Within DFT-r2SCAN, Cd:ZrO2 in the antipolar Pbca phase, 3.12 cation% Cd, with compensating V_O on 1.56% of O sites (cell and ions relaxed to zero stress, single Zr31CdO63 SQS cell) (remark: not checked against measurements) is found to have an energy relative to the polar Pca21 phase of -8.8 meV per formula unit. A surface O atom (bonded to H and Ga, and to Sn of the adsorbate; 1.1 Å below the adsorbate-free surface's top heavy atom) beside intact adsorbed Sn(NMe2)4 on InGaZnO4 (amorphous, 6.9 surface OH per nm²) (adsorbed at a surface density of 0.86 × 10¹⁴ per cm²) was studied in r2SCAN ΔSCF on r2SCAN+rVV10 geometries (remark: its lab check passed, but had no case like this; one small patch, and a learned potential made the glass; the surface is metastable, as it has a lower form; at best metastable, as a reacted form is lower), where its core-level O 1s binding energy (from the vacuum level of the adsorbate-free surface, calibrated to one measured line) equals 536.49 eV, its core-level O 1s binding-energy shift (relative to the substrate's own line) equals 1.94 eV, its initial-state part of the O 1s shift (relative to the substrate's own line) equals 0.96 eV and its final-state (screening) part of the O 1s shift (relative to the substrate's own line) equals 0.98 eV. tetragonal YRu4Sn6 (No. 121) (DFT-r2SCAN optimised crystal structure) was studied in PBEsol + Boltzmann transport with a constant mean free path (remark: the same calculation in r2SCAN missed its lab check), where its ordinary weak-field Hall coefficient at 295 K (negative if electron-like) (field along a) equals 3.66 ×10⁻¹⁰ m³/C, its ordinary weak-field Hall coefficient at 295 K (negative if electron-like) (field along c) equals 8.40 ×10⁻¹⁰ m³/C and its ordinary weak-field Hall coefficient at 295 K (negative if electron-like) (averaged over directions) equals 5.24 ×10⁻¹⁰ m³/C. Within ωB97M-V//PBE0-D3(BJ), the gas-phase reaction CH3CH2CH3 → C2H5 + CH3 is found to have a reaction enthalpy at 298 K of 373.0 kJ/mol. Within HSE06 ΔSCF on r2SCAN geometries, a Zn atom (neighbours O at 1.90, 1.93 and 2.11 Å; H at 1.55 Å; nearest metal Zn at 2.55 Å; 1.55 Å from the defect) at an O vacancy holding one H (charge -1; as H on metal; the missing O was bonded to 1 In and 3 Zn; nearest metals Zn at 1.5 Å, Zn at 2.0 Å, Zn at 2.1 Å, In at 2.1 Å and In at 3.5 Å) in amorphous InZnO_x (In/Zn = 1/3) (remark: not checked against measurements; a learned potential made the glass; it may ionize in a larger cell; metals trap two of the electrons, and in HSE06 such forms are almost never as stable as charge +1; without the cell's charged background, about 0.2 eV higher per unit of positive charge) is found to have a core-level Zn 2p binding-energy shift (relative to its element's mean in the defect-free film) of 0.25 eV. amorphous MoN with one added Cu atom (relaxed from the largest voids, site-averaged) was studied in RPBE on r2SCAN geometries (remark: the same calculation in r2SCAN missed its lab check; a learned potential made the glass; some hops end in hardly any well; single hops understate the barrier to diffusion), where its barrier of the easiest single hop equals 0.83 eV and its solution energy at the easiest hop's saddle (against bulk Cu) equals 1.94 eV. Within scalar-relativistic r2SCAN, the isolated neutral Br–Pd diatomic system (spin treatment: unrestricted, state: lowest found) is found to have a net number of unpaired spins (0.3 Å apart) of 1, a net number of unpaired spins (0.4 Å apart) of 1, a net number of unpaired spins (0.45 Å apart) of 1, a net number of unpaired spins (0.5 Å apart) of 1, a net number of unpaired spins (0.6 Å apart) of 1 and a net number of unpaired spins (0.7 Å apart) of 1. The reaction 1/2 H2(g) → H(surface) on initially bare NiSi(010) surface (Pnma, shortest axis b) at an adsorbed H coverage of 7.1 nm⁻² (surface unit cell of 1.13 nm²) was studied in rev-vdW-DF2//r2SCAN+rVV10 (remark: not checked against measurements; a rebuilt layer, which a real surface needn't reach; the starting surface has a lower form), where its mean reaction energy (from zero up to this coverage) equals -0.41 eV and its mean reaction energy (from 3.5 per nm² up to this coverage) equals -0.32 eV. the reaction SiH4* + I* → SiH3* + HI* on Si-terminated ZrSi2(021) (axes c < a < b) was studied in rev-vdW-DF2 (remark: this method missed its lab check), where its activation barrier from the separately adsorbed reactants equals 1.55 eV. Within HSE06 on r2SCAN+rVV10 geometries, tetragonal (P42/nmc) Hf0.5Zr0.5O2 with Y on 6.25% of the cation sites, compensating vacancies on 1.56% of the O sites and uncompensated vacancies on 3.12% of the O sites (stress-free, one quasi-random Hf15Zr15Y2O61 cell) (remark: not checked against measurements) is found to have a highest filled level relative to the polar Pca21 phase's (aligned at the anions) of 0.47 eV and a lowest empty level relative to the polar Pca21 phase's (aligned at the anions) of 0.47 eV. Within PBEsol on HSE06 geometries, a Mg substitutional (MgSi) in diamond cubic silicon (charge 0, spin 1, about C3v symmetry, nucleus: Si with 4 Si at 2.35 to 2.36 Å, 5.81 Å from the atom with the most spin, mean of 6 alike) is found to have a net spin on the atom (in its Voronoi cell) of 0.016 electrons. Ti in place of one Al atom 4.0 Å below the Al-terminated Al3Ti(110) surface was studied in rev-vdW-DF2, where its height of Ti above the clean surface's top atoms equals -3.96 Å, its displacement of Ti from the lattice site equals 0.01 Å, its distance from Ti to the nearest Ti equals 2.75 Å, its distance from Ti to the nearest Al equals 2.85 Å, its Bader charge of Ti equals 0.56 e and its largest displacement of a host atom equals 0.11 Å. CH3NCH2 adsorbed on Si-terminated Mo3Si(110) was studied in rev-vdW-DF2, where its zero-point energy change on adsorption equals 0.06 eV, its net Bader charge on the adsorbate equals -1.05 e, its work function change on adsorption (one adsorbate per 1.35 nm²) equals -0.32 eV and its highest harmonic wavenumber of the adsorbate equals 3005 cm-1. hexagonal LiAuSn (No. 194) (DFT-r2SCAN optimised crystal structure) was studied in DFT-PBEsol, where its product ρλ of resistivity and mean free path (constant mean free path, along a) equals 15.8 ×10⁻¹⁶ Ω m², its product ρλ of resistivity and mean free path (constant mean free path, along c) equals 10.2 ×10⁻¹⁶ Ω m² and its product ρλ of resistivity and mean free path (constant mean free path, from the conductivity's mean over directions) equals 13.4 ×10⁻¹⁶ Ω m². the ZnBr + H⁻ channel of DEA to gaseous ZnHBr was studied in PBE0-D3(BJ)//ωB97X-D3(BJ) (remark: not checked against measurements), where its thermochemical threshold energy at 0 K equals 2.60 eV. monoclinic NbRh (No. 10) (at the r2SCAN equilibrium geometry, lattice constants ordered b < a < c) was studied in LAK (remark: the lattice has imaginary phonons at 295 K in one or more functionals), where its product ρλ of resistivity and mean free path (constant mean free path, from the conductivity's mean over directions) equals 7.85 ×10⁻¹⁶ Ω m².